| crystal | symmetry | system | method | result |
|---|---|---|---|---|
| CuPtLa₂Mg₄ | Amm2 | neutral La_Mg (next to 2 Cu, 5 La, 4 Mg and 1 Pt), 32-atom host supercell, chemical potentials taken from the elemental phases | PET-MAD-S 1.6 (machine-learned potential) | defect formation energy 0.75 eV |
| Ni12Sn3Sb | P4/mmm | - | r2SCAN | density of states within about 0.4 eV of the Fermi level 0.604 states/eV per atom |
| Ca2NiWO6 | P21/c | - | PBEsol+DMFT | largest lasting moment of a d shell in the paramagnet 1.852 μB; largest instantaneous moment of a d shell 1.898 μB |
| BaPdO3 | C2/m | - | HSEsol | calculated band gap 3.11 eV |